the reaction Mo(PF3)6(g) + 6 H2O2(g) → Mo(s) + 6 POF3(g) + 6 H2O(g); ωB97M(2) with measured sublimation enthalpies (remark: the same calculation in ωB97M-V missed its lab check); reaction enthalpy at 298 K: -21.61 eV
Si substituting for Mo at the metastable form of the coincidence interface of tetragonal MoSi2(110) with O-terminated α-quartz SiO2(0001), interface area per antisite atom 1.59 nm², commensurate at 9:7 surface cells, 19° twist, SiO₂ strains 4.4% / 4%; RPBE (remark: the same calculation in r2SCAN missed its lab check; an idealized interface, with no sites tried inside the SiO2; the partner has distorted; the clean interface may be only metastable; the conductor would break within itself first; the fracture surfaces are metastable; the bare oxygen-rich face may have a lower form); Rice-Wang change in the work of separation per antisite atom (negative if embrittling) (antisite atom on the MoSi2 fracture surface): -0.11 eV
gaseous CoO2, name: cobalt dioxide; r2SCAN-D4//ωB97X-D3(BJ) (remark: not checked against measurements; the double hybrid and the other functionals disagree; lacks the spin-orbit correction); anion vertical detachment energy: 3.14 eV
short-circuited Mo(110)/wurtzite AlN(0001)/Mo(110) capacitor, tFE = 8 cation layers, Mo (bcc) strained to the FE, abrupt interfaces, single domain; r2SCAN+rVV10 (remark: the same calculation in HSE06 missed its lab check); electron barrier (interface that the polarization points away from): 2.28 eV; electron barrier (interface that the polarization points toward): 2.92 eV; hole barrier (interface that the polarization points away from): 2.66 eV; hole barrier (interface that the polarization points toward): 2.03 eV